VMo3S7Se in Cm by GFN1-xTB (tight binding) -> DOS within ~0.4 eV of EF 0.556 states/eV per atom
PbTi4Sb in No. 187 by MS2 (remark: doubtful: it includes the strain energy of another functional's geometry) -> heat of formation -0.3 eV/atom
CuCoRu2Al4 in No. 38, keeping the Ti4Ru2CoCu lattice by PBEsol+DMFT -> largest long-lived d-shell local moment in the paramagnetic state 0.277 Bohr magnetons, max. instantaneous d moment 1.396 Bohr magnetons, quasiparticle mass renormalization 1.385
WTa6 in No. 12 by EAM (force field) -> VRH shear modulus G 76.49 GPa, Young's modulus (Voigt–Reuss–Hill average) 204.1 GPa, polycrystalline Poisson's ratio ν (Hill average) 0.334, longitudinal sound velocity vl (polycrystalline) 4.242 km s⁻¹, transverse sound velocity vt of the polycrystalline aggregate 2.117 km s⁻¹, Debye temperature (elastic) 271.6 K
LiCl in No. 186 by PBEsol -> energy relative to the rock-salt phase 15.92 meV atom⁻¹
SnSiGeO6 in No. 1, (010) biaxial strain, ε = +0.8% by WC -> electron effective mass 0.49 m₀
W2BaO6 in No. 162 by PET-OMAD-S (machine-learned potential) (remark: without LO-TO splitting) -> highest Γ-point phonon frequency 646 cm-1
Al5GaFe4 in No. 123, opposite spins on successive (110) layers by r²SCAN -> DOS within ~0.4 eV of EF 0.515 states/eV per atom, largest single-site spin moment (m_max) 2.190 Bohr magnetons, total energy with respect to the ferromagnetically initialised solution -38.80 meV per Fe atom
tetragonal RuSrO3 in No. 140, (100) biaxial strain, ε = +2.4% by r²SCAN -> lattice parameter c 8.184 Å, crystallographic density Dx 6.279 g/cm^3, ⟨dNN⟩ 2.120 Å, minimum first-shell distance around Sr 2.594 Å, longest Sr bond length in the first coordination shell 3.092 Å, out-of-plane strain normal to (100) -2.058 % [lab value: unstrained RuSrO3 (orthorhombic, Pnma): density 6.484 g/cm³]
ZrIn2I6 in No. 148 by r2SCAN+rVV10 -> heat of formation -1.1 eV/atom
β-TaLi3O4 in No. 15, uniaxial [100] strain of -1% by PBEsol (remark: doubtful) -> direction-averaged hole mass mh (harmonic mean) 1.815 m₀
AuNaSe in No. 67 by MACE-MPA-0 (machine-learned potential) (remark: without LO-TO splitting) -> highest Γ-point phonon frequency 225 cm-1
GeSi5 in No. 164, uniaxial [0001] strain of +1% by r²SCAN -> mean transverse strain ε_trans -0.152 %
Ga5CoLu in No. 123, uniaxial [110] strain of +0.8% by r²SCAN -> DOS within ~0.2 eV of EF 0.258 states/eV per atom, E(ε) − E(0) 0.431 meV atom⁻¹, applied uniaxial stress (σ > 0 for tension) 1.081 GPa
Mg2SrBaSi2 in No. 99, uniaxial [100] strain of -1.2% by r²SCAN -> lattice parameter c 7.764 Å, crystallographic density Dx 3.384 g/cm^3, ⟨dNN⟩ 2.983 Å, minimum first-shell distance around Si 2.775 Å, longest Si bond length in the first coordination shell 2.821 Å, mean transverse strain ε_trans 0.273 %
Cd2AsCl in R3m by PET-OMAD-S (machine-learned potential) -> V/N 29 Å3/atom